DFT results

Q: What does PBE0-D3(BJ)/SMD//B3LYP-D4 give for the aqueous reaction C2H8O2Si2 (SMILES C[Si]1(C)O[SiH2]O1) + H2O → Si(OH)(CH3)2(OSiH2OH) (undissociated molecules at 1 mol/L in pure water, no explicit solvent) (remark: checked against only a few measurements)?
A: The reaction free energy at 25 °C is -77.4 kJ/mol.